Computed values

[optB88-vdW] yavapaiite-type BaHfP2O8, [001] axis strained uniaxially by -0.75%: computed E_g (direct) = 5.185 eV
[PBEsol] CsRb4AgO2Te (space group P4/mmm, tetragonal): θ_D from the mean sound velocity = 156.6 K
[MACE-MPA-0 (machine-learned potential)] PtPd2Si2 (space group P4/mbm, tetragonal): VRH shear modulus G = 16.35 GPa, Young's modulus E in the Hill approximation = 47.51 GPa, C11 = 220.6 GPa, C12 = 186.9 GPa, C13 = 146.1 GPa, C33 = 171.3 GPa
[r²SCAN+D3(BJ)] BiSAt (space group P21/m), +4.5% uniaxial strain along [100]: strain energy = 2.051 meV/atom, uniaxial stress (tension positive) = 0.406 GPa
[GFN1-xTB (tight binding)] B2NP (space group P-4m2, tetragonal), +2.4% isotropic strain within the (110) plane: strain energy = 14.99 meV/atom, average in-plane stress (tensile positive) = 11.05 GPa
[LDA] TaNbWMo (space group P4mm, tetragonal): V/N = 16.0 Å³/atom
[r²SCAN+SOC] Ba5In (space group P4/mmm, tetragonal), biaxially strained by +2.4% in the (100) plane, cell otherwise fixed: density of states within about 0.2 eV of the Fermi energy = 1.433 states/eV per atom, strain energy = 5.069 meV/atom, average in-plane stress (tensile positive) = 0.593 GPa
[r2SCAN] LiZnPO4 (space group I-4, tetragonal): lowest ω_opt(Γ) (< 0 if imaginary) = 172.7 1/cm, orientationally averaged electronic relative permittivity ε_r,∞ = 2.594, long-wavelength index of refraction (isotropic average) = 1.611, birefringence (n_e − n_o) = 0.017